PBEsol on HSE06 geometries run on baddeleyite (zirconium oxide), complex formed by a carbon substitutional on oxygen and a hafnium substitutional on zirconium, charge +1, spin 1/2, on the O site with 3 Zr at a mean 2.09 Å, about C1 symmetry, nucleus: Zr with 7 O at 2.07 to 2.25 Å, 3.06 Å from the atom with the most spin finished: quadrupole coupling eQVzz/h of ⁹¹Zr = -36.1 MHz, net spin on the atom (in its Voronoi cell) = 0.015 electrons